Computed values

crystal & space group & system & theory & remark & result \\
\hline
Cs2TlSb & Imm2 & (100) surface, 13.8 Å film & DFT (r2SCAN) & - & E$_{surf}$ 0.26 J/m^2 \\
Al$_{5}$In$_{2}$P$_{4}$Sb$_{3}$ & Cm, monoclinic & - & DFT (PBEsol) & - & E$_{form}$ -0.26 eV/atom \\
Zn$_{3}$CuAgLa & P$\bar{6}$m2, hexagonal & neutral Va$_\text{Cu}$, 36-atom cell, from the pure elements & r2SCAN+SOC & doubtful: it includes the strain energy of another functional's geometry & defect formation energy 0.69 eV \\
VZrSi$_{2}$O$_{7}$ & C2, monoclinic & neutral Va$_\text{O}$ (site 2 of 4), 33-atom cell & DFT (r2SCAN) & - & total magnetization of the cell 9 Bohr magnetons; highest spin magnetic moment among all atomic sites 2.597 Bohr magnetons \\
ScInTe2 & R3m & As substituting for Te (site 1 of 2), 1 in 14 & DFT (r2SCAN) & - & a-axis lattice constant 4.175 Å; unit-cell edge length c 24.27 Å; avg. dopant–NN distance (3 neighbors) 2.747 Å; volumetric strain based on volume per atom -1.954 % \\
Mo$_{2}$W$_{4}$Ta$_{3}$ & P$\bar{3}$m1, trigonal & - & WC & - & density of electronic states g(E) within roughly 0.2 eV on either side of the Fermi level 0.469 states/eV per atom \\
VZrGe & I4/mmm, tetragonal & - & hybrid DFT (HSE06) & - & calculated band-gap energy 0.00 eV \\
Zn$_{2}$AgSr$_{3}$Ba$_{3}$ & P31m, trigonal & In$_\text{Zn}$, 1 in 6 & PET-OMat-S (machine-learned potential) & doubtful: it relaxed to a cell whose proportions differ from the given one's by over 8% & substitution energy -0.63 eV \\
In5Al2Sb7 & P1 & neutral In vacancy (site 3 of 5), 42-atom cell & r2SCAN+D3(BJ) & - & total magnetization of the cell 1 Bohr magnetons; highest spin magnetic moment among all atomic sites 0.267 Bohr magnetons \\
Ag$_{6}$Pd$_{2}$Mg & C2/m, monoclinic & (001) slab, 12.0 Å film & DFT (r2SCAN) & - & electron work function 4.43 eV \\
Ni$_{4}$PdSc$_{5}$ & P4/mmm, tetragonal & (110) slab, 4.5 Å film & DFT (r2SCAN) & - & electron work function 3.27 eV \\
Fe2ZnAl & P4/mmm & Si substituting for Al, 1 in 8 & hybrid DFT (HSE06) & - & density of electronic states g(E) within roughly 0.4 eV on either side of the Fermi level 0.322 states/eV per atom; spin polarisation of the electronic states near the Fermi level -37.45 %; total magnetization of the cell 43.59 Bohr magnetons; highest spin magnetic moment among all atomic sites 2.968 Bohr magnetons \\